Calculations on the aqueous reaction in which H2O2, its O-O bond kept, cleaves the Ge-O bond of Ge(OH)F2-OSiH3, a model cluster of the oxide of SiGe (with 3 extra explicit water molecules and 1 M etchant, via an associative route) with PBE0-D3(BJ)/SMD//B3LYP-D4 (remark: this method missed its lab check; the change with temperature is unreliable; another of the molecules may react from a side branch more easily) yield a common logarithm of the transition-state theory (TST) rate per bond per second in 1 molar etchant at 80 °C of 5.7. Calculations on isolated Ag_ad on Rh(111) (biaxial tension, ε = 1.5%) with DFT (PBEsol) yield a distance to the closest Rh atom at the energetically most favorable site of 2.68 angstrom, a height above the topmost atom of the clean surface at the most stable adsorption site of 2.15 angstrom, a Bader charge at the lowest-energy site of 0.11 e, an unsigned Hirshfeld spin moment of the adatom in its ground-state adsorption site of 0.00 μ_B and an E(hcp) − E(fcc) of 0.030 eV. With optB88-vdW on rev-vdW-DF2 geometries, we obtain for an ordered monolayer of the thiol C11H25NS (R-SH → RS* + H*, R = 11-aminoundecyl, H* on a surface anion) on clean rutile TiO2 (110) surface (coverage 3.49 molecules nm⁻², 2 per surface cell) (remark: not checked against measurements; sensitive to the slab's thickness; protons moved, so the layer isn't quite the equation's product) an energy change per molecule on reaction of the gas with the uncoated surface (negative if energy is released) of -2.25 eV. With r2SCAN meta-GGA, we obtain for V_Si near the interface of Al2O3 on the 4H polytype of SiC, (0001) face (interface 1: Al2O3 on the (0001) Si-polar face of 4H-SiC, site 5.9 Å into the 4H-SiC, 4 C neighbours) (remark: one site in one model; the same calculation in HSE06 missed its lab check) a defect effective U parameter centered on charge state -2 of 0.31 eV and a defect effective U parameter centered on charge state -3 of 0.48 eV. With DFT-LDA, we obtain for polar orthorhombic (Pca21) HfO2 with Ca on 6.25% of the cation sites and compensating vacancies on 3.12% of the O sites ((001) film at 0% biaxial strain, one quasi-random Hf30Ca2O62 cell, uniform polarization reversal through the tetragonal structure) (remark: the same calculation in r2SCAN+rVV10 missed its lab check; the tetragonal structure is distorted; real films switch at far lower fields) an intrinsic E_c from the steepest slope of the path (forward) of 15.8 MV/cm and a backward-switching intrinsic E_c, from the steepest gradient of the energy–polarization path of 11.1 MV/cm. Calculations on Zr at the coincidence boundary between Cu (111) and 3C-SiC (-1-1-1) terminated by C (1 solute per 0.72 nm², 13:9 surface unit cell match, twist angle 13.9°, SiC strain -1.4% and -1.4%) with r2SCAN meta-GGA (remark: not checked against measurements; an idealized interface, with no sites tried inside the SiC; includes a transfer of charge that parted faces wouldn't have) yield a ΔE_seg^s, bulk Cu substitutional site → SiC fracture surface (negative if segregation is favored) of -3.54 eV. Calculations on W on Hf's site next to interstitial O in monoclinic HfO2 (P21/c) (charge +1, spin 1/2, about C1 symmetry, nucleus: Hf with 8 O at 2.05 to 2.36 Å, 2.11 Å from the atom with the most spin) with HSE06 hybrid DFT (remark: this charge is never the stable one) yield a net spin within the atom's Voronoi cell of -0.015 electrons, a l = 0 projected spin population in the atom's PAW sphere of -0.001 electrons, an integrated p spin density inside the atomic PAW sphere of -0.001 electrons and a d-orbital spin population in the atom's PAW sphere of -0.015 electrons. Calculations on the aqueous cleavage of the Si-B bond of SiH2(OH)-BH3⁻ (a cluster model of boron-doped silicon) by HF2⁻ with NH4⁺ (1 M pre-complexed etchant, +3 explicit H2O, direct reaction, no adduct formed) with ωB97M-V/C-PCM//B3LYP-D4 (remark: this method missed its lab check) yield a Gibbs energy change ΔG for forming the prereaction complex from the separated reactants at 25 °C of 18.4 kJ mol⁻¹, a Gibbs free energy of the first transition state (H transfer) relative to the separated reactants at 25 °C of 93.5 kJ mol⁻¹, a Gibbs energy of the uncleaved intermediate referenced to infinitely separated reactants at 25 °C of 45.3 kJ mol⁻¹ and a ΔG of the product complex vs. separated reactants (25 °C) of -99.5 kJ mol⁻¹. Calculations on substitutional P on the Si site near the interface in the HfO2/SiO2/Si0.75Ge0.25(001) stack, Si0.75Ge0.25 strained to Si (interface 1 (upper (001) face of Si0.75Ge0.25 under SiO2), 7.3 Å into Si0.75Ge0.25) with r2SCAN meta-GGA (remark: one site in one model; shallow levels aren't counted) yield a stable charge from the valence band maximum to the conduction band minimum of Si0.75Ge0.25 of 1 e. With HSE06 on r2SCAN geometries, we obtain for Al on Ge's site at the 90° Shockley partial in Ge (Fd-3m) (Burgers vector 1/6⟨112⟩, line along ⟨110⟩, glide plane (111), core structure: glide set, with the single-period reconstruction, one defect per 16.1 Å of line) (remark: the same calculation in r2SCAN missed its lab check in Si; an electronic state is unsure) an E_b to the dislocation (E_b > 0 attractive), E_F − E_VBM = 0.04 eV of 0.32 eV and an E_b to the dislocation (E_b > 0 attractive), E_F − E_VBM = 0.61 eV of 0.32 eV. Calculations on interstitial H in amorphous In-Si-Zn oxide (In:Si:Zn = 3:1:2) (145-atom sample no. 6) with HSE06 (relaxed in HSE06) + transition-state theory with r2SCAN prefactors (remark: a learned potential made the glass; the activation energy is too high, to judge by measurements on In-Ga-Zn oxides) yield a lg(D / cm² s⁻¹) at 100 °C for q = +1 of -16.1, a lg(D / cm² s⁻¹) at 200 °C for q = +1 of -13.1, a lg(D / cm² s⁻¹) at 300 °C for q = +1 of -11.1 and a lg(D / cm² s⁻¹) at 400 °C for q = +1 of -9.8. Calculations on the gas-phase silylation Co(EtCp)2 + SiH4 → Co(EtCp)(SiH3) + EtCpH (EtCpH: 1-ethylcyclopentadiene) with PBE0-D3(BJ)//ωB97X-D3(BJ) (remark: not checked against measurements; the saddle lies below the separated products; part of the path wasn't followed, so the barrier may be higher) yield an enthalpy of the doublet transition state relative to the separated reactants at 298 K of 109.9 kJ mol⁻¹.